Calculated properties

SrPtWO$_{6}$ (space group P312) was studied in HSE06, where its theoretical smallest valence-to-conduction band gap at the same k-point equals 3.530 eV. Within PBEsol, Ni$_{4}$GaAs$_{3}$ (space group P$\bar{6}$m2) is found to have a mean atomic volume of 14 Å³/atom. Rb$_{2}$YScSe$_{4}$ (space group P2/m) (uniaxial strain ε = -1.2% along [001]) was studied in AM05, where its ΔE vs. the undeformed cell equals 0.821 meV per atom and its uniaxial tensile stress (negative in compression) equals -0.761 GPa. Within r2SCAN, ZrTiNbN$_{3}$ (space group P312) is found to have a DOS within ~0.4 eV of E$_{F}$ of 0.518 states/eV per atom. Within rSCAN, Ti3ZnGa3Ge2 (space group P-62m) (remark: doubtful: it includes the strain energy of another functional's geometry) is found to have a ΔE$_{f}$ of -0.3 eV/atom. Within rVV10, Fe$_{2}$Ga$_{2}$S$_{5}$ (space group P$\bar{3}$m1) (remark: not the ground state) is found to have a total magnetic moment per atom of 0.8 μB/atom. Within TM, Ba3SrTa2Se9 (space group P-3m1) is found to have a mean atomic volume of 31 Å³/atom. CsNa$_{2}$Sb (space group R3m) was studied in MACE-MPA-0 (machine-learned potential), where its mean atomic volume equals 44 Å³/atom. AlHfBi (space group P4/nmm) was studied in PET-OMat-S (machine-learned potential) (remark: without LO-TO splitting), where its top zone-centre optical mode equals 258 cm⁻¹. Within PBEsol, Ga$_{4}$PSb$_{3}$ (space group P3m1) (remark: without LO-TO splitting) is found to have a top zone-centre optical mode of 335 cm⁻¹. Within PET-OMat-S (machine-learned potential), SrNi$_{2}$Si (space group R$\bar{3}$m) is found to have a K$_{0}$ of 76 GPa. Within r2SCAN, GdFe$_{2}$ (space group F$\bar{4}$3m) (remark: doubtful; without LO-TO splitting) is found to have a top zone-centre optical mode of 191 cm⁻¹. K2NaRbAg2Bi2 (space group Pm) was studied in LDA, where its theoretical band gap equals 0.7 eV. Within r²SCAN+D3(BJ)-ATM, SrLu$_{2}$S$_{2}$H$_{4}$ (space group I4/mmm) is found to have an electron effective mass of 0.71 m_e. Within LDA, MgAg$_{2}$SiSe$_{4}$ (space group I$\bar{4}$) is found to have a mean atomic volume of 24 Å³/atom. TaGe$_{2}$ (space group P4/nmm) was studied in HSE06, where its theoretical band gap equals 0.0 eV. When TaGe2 (phase not stated) is measured, the band gap is 0 eV (metallic, no gap).